{"formula": "wurtzite GaN", "case": "Sc(Ga)-Ca(Ga) complex, charge 0, spin 1/2, about C1 symmetry, nucleus: Ga with 4 N at 1.92 to 1.96 Å, 1.96 Å from the atom with the most spin, the higher in isotropic coupling's size of 2 such", "xc": "DD-PBE0 on HSE06 geometries", "C_Q(⁶⁹Ga) [MHz]": 20.7, "integrated spin magnetization in the atom's Voronoi volume [electrons]": -0.007}